Simulation summary

## m-HfO₂ (011) slab in vacuum (P21/c, 8 cation layers), after adsorption of 3 HF per 37 Å² on each of the two surfaces
r2SCAN on r2SCAN+rVV10 geometries results
remark: not checked against measurements
surface energy γ (mean of both faces, relative to the crystal and free HF at 0 K): -1.0 J/m^2
total energy referenced to the bulk monoclinic (P21/c) crystal and isolated HF molecules at T = 0 K: -278.7 meV per cation
adsorption energy per HF relative to the bare film (negative if favorable): -2.102 eV

## amorphous SiO2 on amorphous InGaZnO4, In atom (bonded to 6 O at 2.11 to 2.26 Å; 2.5 Å from the defect's centre; 6.5 Å into the amorphous InGaZnO4 from the interface) at an O vacancy with added H (charge +3; 6.3 Å into the amorphous InGaZnO4 from the interface) in a stack
PBEsol ΔSCF on HSE06 geometries results
remark: atoms' shifts narrowly missed their lab check; one small model of the interface; includes a wider rearrangement of the stack; atoms move off their sites; the passivant doesn't stay bonded at the defect
ΔBE(In 3d) vs. the interior mean of defect-free amorphous InGaZnO₄: 0.76 eV
initial-state contribution to the In 3d core-level shift relative to the mean line position inside defect-free amorphous InGaZnO₄: 0.77 eV
total minus initial-state In 3d BE shift, both measured from the mean line inside the amorphous InGaZnO₄ with the defect absent: -0.01 eV